First-principles data

Q: What does r2SCAN meta-GGA give for the (010) facet of Pt2GeBi in No. 57 (7.3 Å thick)?
A: The electron work function is 4.5 eV.

Task: estimate the r2SCAN+SOC result for the (10-10) facet of Ga3Pt2Sc3 in No. 189 (12.2 Å thick).
Answer: electron work function 3.7 eV

Task: estimate the DFT-LDA result for the (11-20) surface of Ti4C2AsP in P-6m2 (7.8 Å film).
Answer: electron work function 4.5 eV

Q: What does r2SCAN meta-GGA give for a (001) film of MgIn8 (about 10 Å thick, with Al for the outermost In)?
A: The electron work function is 4.1 eV.

Q: What does DFT (PBEsol) give for the (10-10) facet of Ni2Ca in No. 194 (13.0 Å thick)?
A: The electron work function is 2.9 eV.

Task: estimate the vdW-DF3-opt2 result for the (010) surface of Zr2CoGa in P21/m (7.5 Å film).
Answer: electron work function 4.1 eV

Q: What does DFT (PBEsol) give for the (100) facet of Cu2YbSi2 in No. 139 (5.9 Å thick)?
A: The electron work function is 4.3 eV.

Q: What does DFT (PBEsol) give for the (100) facet of BiSn2Au3 in No. 11 (14.4 Å thick)?
A: The electron work function is 4.3 eV.

Q: What does HSE06 hybrid DFT give for the (110) facet of Ga2Mg in No. 139 (6.4 Å thick)?
A: The electron work function is 3.9 eV.

Q: What does BEEF-vdW give for the (001) surface of Y3Co in Pnma (12.3 Å film)?
A: The electron work function is 3.5 eV.

Task: estimate the HSE12s result for the (110) surface of Ta8Ir in I4/mmm (6.8 Å film).
Answer: electron work function 4.9 eV

Q: What does DFT (PBEsol) give for a (110)-oriented film of AlCr4 (t_film ≈ 9 Å, surface ∥ parent {310}_cubic, outermost Cr → Mo)?
A: The electron work function is 3.7 eV.

Q: What does DFT-LDA give for the (010) facet of VTi2Si2Ge in No. 65 (12.8 Å thick)?
A: The electron work function is 4.0 eV.

Q: What does r2SCAN meta-GGA give for the (110) facet of In3Hf2Mg in No. 123 (4.4 Å thick)?
A: The electron work function is 4.0 eV.

Q: What does rev-vdW-DF2 give for the (100) facet of Al3Ag8 in No. 12 (8.8 Å thick)?
A: The electron work function is 4.5 eV.

Task: estimate the DFT (PBEsol) result for the (10-10) surface of Mg3Ir2PtIn3 in P-62m (13.2 Å film).
Answer: electron work function 4.1 eV

Q: What does DFT (PBEsol) give for a (100)-oriented film of AgAuSc (slab thickness of about 9 Å)?
A: The electron work function is 3.9 eV.

Task: estimate the MS1 result for the (110) surface of YSc8 in I4/mmm (13.8 Å film).
Answer: electron work function 2.8 eV

Task: estimate the DFT (PBEsol) result for the (101) facet of Sr4Ba3 in No. 139 (4.7 Å thick) (remark: doubtful).
Answer: electron work function 2.4 eV

Q: What does HISS give for the (010) facet of SnZn2As3 in No. 9 (18.3 Å thick)?
A: The electron work function is 5.8 eV.

Task: estimate the HSE06 hybrid DFT result for the (100) facet of Pd7Mn3 in No. 12 (6.8 Å thick) (remark: not the ground state).
Answer: electron work function 4.3 eV

Q: What does r2SCAN meta-GGA give for the (10-10) surface of Nb2CoNi3 in P63/mmc (12.3 Å film) (remark: doubtful)?
A: The electron work function is 4.3 eV.

Task: estimate the HSE06 hybrid DFT result for the (10-10) surface of FeCo3Ni8 in P-31m (11.0 Å film) (remark: doubtful: the cells may be in different spin or electronic states, so their differences needn't come from the stated change).
Answer: electron work function 4.2 eV

Q: What does HSE06 hybrid DFT give for the (110) facet of InZnSr4 in No. 123 (8.4 Å thick)?
A: The electron work function is 2.8 eV.

Task: estimate the DFT (PBEsol) result for a (110) film of W2PtPd3 (about 9 Å thick (on the ordered crystal's own axes)).
Answer: electron work function 5.2 eV

Task: estimate the vdW-DF3-opt2 result for the (100) facet of Pd4Nb in No. 87 (12.5 Å thick).
Answer: electron work function 4.8 eV

Task: estimate the rev-vdW-DF2 result for the (101) surface of La3W2N6 in I4/mmm (3.9 Å film).
Answer: electron work function 2.6 eV

Task: estimate the r2SCAN+SOC result for the (010) facet of Sc6SeS5 in No. 12 (16.5 Å thick).
Answer: electron work function 2.8 eV

Q: What does r2SCAN meta-GGA give for the (110) facet of RuTa2 in No. 123 (9.0 Å thick)?
A: The electron work function is 4.5 eV.

Task: estimate the rev-vdW-DF2 result for the (10-10) surface of ScTi2Zn6 in P6/mmm (19.1 Å film).
Answer: electron work function 4.6 eV

Q: What does DFT (PBEsol) give for the neutral Pd_Fe defect in a sheet of Pd2FeO6 (supercell size: 36 atoms) (remark: doubtful)?
A: The electron work function is 6.8 eV.

Task: estimate the DFT (PBEsol) result for the neutral Hf_Ti defect in a sheet of Ti2HfTe6 (supercell size: 36 atoms) (remark: doubtful).
Answer: electron work function 4.9 eV